Calculated properties

[one-shot HSE06 on r²SCAN+rVV10 orbitals and geometries] unsupported ultrathin film of alpha-phase Al₂O₃ (corundum, R3̄c) consisting of 8 cation layers parallel to (011̄2), indexing cell 4.8 Å × 4.8 Å × 13.0 Å, HF uptake of 2 per 24 Å² per side (remark: not checked against measurements): surface energy σ (mean of both faces, relative to the crystal and free HF at 0 K) = -0.7 J/m^2, energy relative to bulk corundum (α phase, R3̄c) and isolated HF at 0 K = -136.6 meV per cation, energy of adsorption on the initially bare film, per HF (negative when energetically favoured) = -1.913 eV
[LDA on r²SCAN+rVV10 geometries] substrate-free ultrathin film of anatase-type TiO₂ (parent space group I41/amd, (112) orientation, 6 cation layers), surface substitution 3 O → 2 N, coverage 1 per 29 Å² on each side (remark: not checked against measurements): surface energy σ (mean of both faces, relative to the crystal and free NH3 and H2O at 0 K) = 3.9 J/m^2, energy of the substituted film plus released H₂O minus that of the bare film plus consumed NH₃, per 3 O replaced by 2 N = 5.053 eV, absolute vacuum-level difference between the two surfaces = 0.00 eV
[LDA on rescaled PBEsol geometries] RuAl in Pm3̄m, #221, (401) surface plane, unreconstructed, vicinal to Al-ended (100), lowest-energy edge termination in PBEsol at midway chemical potentials, whose least coordinated atom is Al with 6 neighbours, with 0.5 more Al atoms per period than the crystal and its terraces would have (remark: not checked against measurements): surface energy σ (chemical potentials midway between the pure elements' limits) = 1.8 J/m^2
[r²SCAN+rVV10] slab model of the tetragonal HfO₂ (110) surface (P42/nmc, free-standing, 6 cation layers), 3.6 x 3.6 x 5.2 Å reference cell for hkl, uncovered surfaces, symmetry kept fixed (remark: not checked against measurements; keeps its phase only while its symmetry is held): surface energy σ (mean of both faces) = 2.3 J/m^2, energy measured from that of the bulk P21/c monoclinic structure = 746.0 meV per cation, relative energy (vs. this slab's lowest-energy structure found) = 191 meV per cation, absolute vacuum-level difference between the two surfaces = 0.00 eV
[r²SCAN on r²SCAN+rVV10 geometries] slab model of the tetragonal Hf₀.₅Zr₀.₅O₂ (110) surface (P42/nmc, free-standing, 6 cation layers), 2 HF adsorbed on each side of the slab per 26 Å² cell, Hf and Zr on alternating planes, indexed to a 3.6 × 3.6 × 5.2 Å bulk cell (remark: not checked against measurements; it may have no barrier to the lower form; only metastable): surface energy σ (mean of both faces, relative to the crystal and free HF at 0 K) = -1.1 J/m^2, energy with respect to the bulk monoclinic (P21/c) phase and isolated HF at 0 K = -188.4 meV per cation, energy of adsorption on the initially bare film, per HF (negative when energetically favoured) = -2.479 eV
[PBEsol on r²SCAN+rVV10 geometries] slab model of the tetragonal ZrO₂ (110) surface (P42/nmc, free-standing, 6 cation layers), orientation given for a 3.6 × 3.6 × 5.2 Å bulk cell, 1 × 2 nitrogen atoms replacing 1 × 3 oxygen atoms per 26 Å² cell on each face (remark: not checked against measurements; it may have no barrier to the lower form; only metastable): surface energy σ (mean of both faces, relative to the crystal and free NH3 and H2O at 0 K) = 4.5 J/m^2, energy with respect to the bulk monoclinic (P21/c) phase and isolated NH₃ and H₂O molecules at 0 K = 1329.2 meV per cation, energy of the substituted film plus released H₂O minus that of the bare film plus consumed NH₃, per 3 O replaced by 2 N = 4.490 eV, absolute vacuum-level difference between the two surfaces = 1.60 eV
[r²SCAN+rVV10 on rescaled PBEsol geometries] CoSi2, (553) surface, fluorite structure, unreconstructed, terrace ending in a whole Si-Co-Si layer, vicinal to (111), second lowest-energy edge termination in PBEsol at midway chemical potentials, whose least coordinated atom is Si with 4 neighbours, with 1 more Si atom per period than the crystal and its terraces would have (remark: not checked against measurements): surface energy σ (chemical potentials midway between the pure elements' limits) = 2.3 J/m^2
[r²SCAN+rVV10//rev-vdW-DF2] ZrAl₃ in I4/mmm, #139, (001) surface plane, outer planes as cut: Al2/Al/Zr/Al2 at depths of 0.0/2.2/2.3/4.3 Å, axes: 4.0 × 4.0 × 17.3 Å (remark: not checked against measurements): surface energy σ (at mid-range chemical potentials) = 1.7 J/m^2
[LDA on r²SCAN+rVV10 geometries] free-standing rs-MgO(110) (bulk space group Fm-3m, thickness of 3 cation layers), adsorbate-free (remark: not checked against measurements): surface energy σ (mean of both faces) = 2.7 J/m^2, energy relative to the bulk rock salt (Fm-3m) phase = 1379.2 meV per cation, absolute vacuum-level difference between the two surfaces = 0.00 eV
[r²SCAN on r²SCAN+rVV10 geometries] free-standing (01-11) film of 6 cation layers cut from hexagonal (P-3m1) La2O3, Miller indices referred to a 3.9 × 3.9 × 6.1 Å cell, under -2% biaxial strain, clean surfaces (remark: not checked against measurements): surface energy σ (mean of both faces, relative to the equally strained crystal) = 0.7 J/m^2, energy relative to the bulk hexagonal (P-3m1) phase without strain = 214.1 meV per cation, energy of the equally strained crystal that it was cut from relative to the bulk hexagonal (P-3m1) phase without strain = 17.4 meV per cation, absolute vacuum-level difference between the two surfaces = 0.00 eV
[r²SCAN+rVV10] a free-standing (110) film of 4 cation layers cut from rutile (P42/mnm) GeO2, 2×1 cell, with 4 H2O taken up on each face per 36 Å² cell (remark: this method missed its lab check): surface energy σ (mean of both faces, relative to the crystal and free H2O at 0 K) = -0.7 J/m^2, energy of adsorption on the initially bare film, per H₂O (negative when energetically favoured) = -1.196 eV
[optB88-vdW//rev-vdW-DF2] Ni₂Al₃ in P3̄m1, #164, (022̄1) surface plane, outer planes as cut: Ni/Ni/Al/Al2 at depths of 0.0/0.1/0.8/0.9 Å, axes: 4.0 × 4.0 × 4.9 Å (remark: not checked against measurements): surface energy σ (at mid-range chemical potentials) = 2.3 J/m^2
[RPBE//rev-vdW-DF2] Al₃Ta in I4/mmm, #139, (213) surface plane, outer planes as cut: Ta/Al/Al/Al at depths of 0.0/0.4/0.7/1.1 Å, axes: 3.8 × 3.8 × 8.6 Å (remark: not checked against measurements): surface energy σ (at mid-range chemical potentials) = 2.3 J/m^2
[rev-vdW-DF2] NbAl₃ in I4/mmm, #139, (213) surface plane, outer planes as cut: Al/Al/Al/Nb at depths of 0.0/0.4/0.7/1.1 Å, axes: 3.8 × 3.8 × 8.6 Å (remark: not checked against measurements): surface energy σ (at mid-range chemical potentials) = 2.0 J/m^2, surface energy σ (Al-poor limit) = 2.1 J/m^2, surface energy σ (Al-rich limit) = 1.9 J/m^2
[RPBE//rev-vdW-DF2] Mo3Si in Pm-3n, (100) surface, outer planes as cut: Mo2Si/Mo/Mo2Si/Mo at depths of 0.0/1.2/2.4/3.7 Å (remark: not checked against measurements): surface energy σ (at mid-range chemical potentials) = 2.2 J/m^2
[one-shot HSE06 on r²SCAN+rVV10 orbitals and geometries] freestanding (101)-oriented rutile SnO₂ (P42/mnm) film 4 cation layers thick, adsorbate-free (remark: not checked against measurements): surface energy σ (mean of both faces) = 1.6 J/m^2, relative energy with respect to the bulk rutile phase (P42/mnm) = 693.2 meV per cation